First-principles data

a Si vacancy near the interface of nitrided SiO2 on 4H-SiC(11-20) (interface 1, 2.2 Å inside the 4H-SiC) was studied in TASK (remark: one site in one model; the defect moves or rebonds away from this site; includes a wider rearrangement of the stack; the same calculation in HSE06 missed its lab check), where its (+2/+1) charge transition level above the VBM of 4H-SiC equals 0.60 eV, its (+1/0) charge transition level above the VBM of 4H-SiC equals 1.40 eV and its (0/-2) charge transition level above the VBM of 4H-SiC equals 1.73 eV.

an O vacancy near the interface of Al2O3 on 4H-SiC(0001) (5.9 Å into the amorphous Al2O3 from interface 1, the Si face, (0001), of 4H-SiC against Al2O3, at a site bonded to 3 Al) was studied in HISS (remark: one site in one model; a metastable level in HSE06; includes a wider rearrangement of the stack; not converged with the cell's size; a lower structure may be missing; the same calculation in HSE06 missed its lab check), where its (+2/+1) charge transition level above the VBM of 4H-SiC equals 2.29 eV.